Calculated properties

| Crystal | Symmetry | Case | Theory | Formation energy E_f [eV] |
|---|---|---|---|---|
| Cu2 Mg1 Si1 Te4 | I4̄2m | neutral copper monovacancy (V_Cu), Cu-rich | r2SCAN+rVV10 | 0.2 |
| Sc3Rh5B2 | P4/mbm | neutral Rh vacancy, site 2c at 0 0.5 0.5, Rh-rich | DFT (r2SCAN) | 2.5 |
| Co21Ge2B6 | Fm-3m | neutral Co vacancy, site 4a at 0 0 0, Co-rich | DFT (r2SCAN) | 0.9 |
| Y5Sn3 | P63/mcm | neutral Y vacancy, site 4d at 1/3 2/3 0, Y-rich | DFT (r2SCAN) | 2.1 |
| Ca3CuIrO6 | C2/c | neutral O vacancy, site 8f at 0.05 0.35 0.04, O-rich | DFT (r2SCAN) | 3.2 |
| columbite NiNb₂O₆ | - | neutral nickel monovacancy (V_Ni), Ni-rich | r2SCAN+U | 5.5 |
| Na1 Nd1 O8 S2 | P1̄ | neutral sulfur monovacancy (V_S), 2i, frac. coords. 0.13 0.32 0.79, μ_S at the S-rich limit | DFT (r2SCAN) | 9.0 |
| pyrite-type GeN₂ | Pa3̄ | neutral nitrogen monovacancy (V_N), N-rich | DFT (r2SCAN) | 2.2 |
| h-BN | P63/mmc | neutral B vacancy, B-rich | r2SCAN+rVV10 | 10.1 |
| Ba1 Mn2 O5 Y1 | P4/nmm | neutral manganese monovacancy (V_Mn), Mn-rich growth conditions, 2c site at fractional coordinates (0.25, 0.25, 0.26) | r2SCAN+U | 2.8 |
| Ba1 Nb1 O8 P2 | C2/m | neutral oxygen monovacancy (V_O), 4i, frac. coords. 0.31 0 0.89, μ_O at the O-rich limit | DFT (r2SCAN) | 4.6 |
| Sr5V3O12F | P63/m | neutral F vacancy, F-rich | DFT (r2SCAN) | 6.4 |
| X1-La₂SiO₅ | - | neutral oxygen monovacancy (V_O), Wyckoff position 4e at (0.41, 0.74, 0.05), O-rich limit | DFT (r2SCAN) | 5.8 |
| Cl1 In1 O3 Te1 | P2₁/c | neutral tellurium monovacancy (V_Te), Te-rich | r2SCAN+rVV10 | 6.6 |
| Ag1 Al1 Mg2 S4 | I4̄2m | neutral magnesium monovacancy (V_Mg), Mg-rich | DFT (r2SCAN) | 5.9 |
| Hg1 Mg1 S2 | P3m1 | neutral magnesium monovacancy (V_Mg), Mg-rich | DFT (r2SCAN) | 5.5 |
| Fe11Si5 | Pm-3m | neutral Fe vacancy, site 3c at 0 0.5 0.5, Fe-rich | DFT (r2SCAN) | 0.4 |
| M'-type LuTaO₄ | - | neutral oxygen monovacancy (V_O), at (0.27, 0.43, -0.0), Wyckoff 4g, in the O-rich regime | DFT (r2SCAN) | 6.3 |
| As3 Ba2 Mo3 | P6̄m2 | neutral arsenic monovacancy (V_As), 3j site at (0.49, 0.51, 0), As-rich conditions | DFT (r2SCAN) | 3.4 |
| Ba3 P4 | Fdd2 | neutral barium monovacancy (V_Ba), 8a site (0, 0, 0), Ba-rich conditions | r2SCAN+rVV10 | 4.5 |
| Ruddlesden-Popper Ba₂SnO₄ | - | neutral barium monovacancy (V_Ba), Ba-rich | DFT (r2SCAN) | 9.1 |
| ZnSc4N2S | P-6m2 | neutral S vacancy, S-rich | DFT (r2SCAN) | 4.2 |
| BaAlF5 | P212121 | neutral Ba vacancy, Ba-rich | DFT (r2SCAN) | 15.3 |
| Pd4 Si1 | Cmmm | neutral palladium monovacancy (V_Pd), 4i, frac. coords. 0 0.36 0, μ_Pd at the Pd-rich limit | DFT (r2SCAN) | 1.5 |